{"formula": "TaSnSe2", "sg": "P63/mmc, hexagonal", "case": "hafnium substitutional on tantalum (Hf(Ta)), 1-in-8 replacement", "xc": "r2SCAN", "lattice parameter a [Å]": 3.458, "c-axis lattice parameter [Å]": 18.43, "⟨d_NN⟩ (dopant site, 6-fold coordination) [Å]": 2.633, "volume change per atom [%]": 1.230}
{"formula": "Sr3Ga3Si2SbO14", "sg": "P321", "case": "Cd substituting for Ga, 1 in 6", "xc": "HSE06", "lattice parameter a [Å]": 8.314, "c-axis lattice parameter [Å]": 5.155, "⟨d_NN⟩ (dopant site, 4-fold coordination) [Å]": 2.116, "volume change per atom [%]": 1.903}
{"formula": "Pt2Ag3", "case": "film, in (110) orientation,, roughly 9 Å in thickness, corresponding to a {210} face of the cubic parent", "xc": "PBEsol", "lattice parameter a [Å]": 3.995, "b lattice parameter [Å]": 8.922, "mean NN distance [Å]": 2.702, "thickness between the outermost atoms [Å]": 7.769}
{"formula": "Ta2NbMo3", "sg": "P4/mmm", "xc": "r2SCAN", "lattice parameter a [Å]": 3.215, "c-axis lattice parameter [Å]": 9.670, "ρ [g/cm³]": 12.34, "mean NN distance [Å]": 2.785, "shortest interatomic distance [Å]": 2.785}
{"formula": "TiSi4C5", "sg": "Cm, monoclinic", "xc": "r2SCAN", "lattice parameter a [Å]": 10.40, "b lattice parameter [Å]": 3.118, "c-axis lattice parameter [Å]": 7.706, "angle β between the conventional lattice vectors a and c [°]": 119.5}
{"formula": "SrB2PtO6", "sg": "R-3, rhombohedral", "case": "germanium substitutional on boron (Ge(B)), 1-in-8 replacement", "xc": "r2SCAN", "lattice parameter a [Å]": 4.918, "c-axis lattice parameter [Å]": 16.95, "⟨d_NN⟩ (dopant site, 3-fold coordination) [Å]": 1.780, "volume change per atom [%]": 2.646}
{"formula": "YbCdGe", "sg": "P31m, trigonal", "xc": "r2SCAN", "lattice parameter a [Å]": 7.264, "c-axis lattice parameter [Å]": 4.379}
{"formula": "Ta2W2Mo3P7", "sg": "P3m1, trigonal", "case": "hafnium substitutional on tungsten (Hf(W)) (site 1 of 2), 1-in-8 replacement", "xc": "PBEsol", "lattice parameter a [Å]": 3.234, "c-axis lattice parameter [Å]": 22.60, "⟨d_NN⟩ (dopant site, 6-fold coordination) [Å]": 2.518, "volume change per atom [%]": 0.648}
{"formula": "Ti2Mn4Al3", "sg": "P-3m1, trigonal", "xc": "PBEsol", "lattice parameter a [Å]": 4.172, "c-axis lattice parameter [Å]": 7.600}
{"formula": "MnS2", "sg": "R-3m, rhombohedral", "xc": "rVV10", "lattice parameter a [Å]": 3.358, "c-axis lattice parameter [Å]": 18.25, "ρ [g/cm³]": 3.327, "mean NN distance [Å]": 2.353, "mean interlayer d-spacing [Å]": 6.085, "experiment": "MnS2 (cubic, Pa-3): density = 3.463 g/cm³"}
{"formula": "Nb6Mo5Ge", "sg": "C2/m, monoclinic", "case": "tantalum substitutional on molybdenum (Ta(Mo)) (site 3 of 3), 1-in-10 replacement", "xc": "r2SCAN", "lattice parameter a [Å]": 7.914, "b lattice parameter [Å]": 13.67, "c-axis lattice parameter [Å]": 4.541, "⟨d_NN⟩ (dopant site, 14-fold coordination) [Å]": 2.993, "volume change per atom [%]": 0.554}
{"formula": "ScCu5Ga7", "sg": "Cm, monoclinic", "case": "zinc substitutional on gallium (Zn(Ga)) (next to 4 Cu, 9 Ga and 1 Sc), 1-in-14 replacement", "xc": "r2SCAN", "lattice parameter a [Å]": 9.868, "b lattice parameter [Å]": 8.567, "c-axis lattice parameter [Å]": 5.126, "⟨d_NN⟩ (dopant site, 14-fold coordination) [Å]": 2.849, "volume change per atom [%]": -0.617}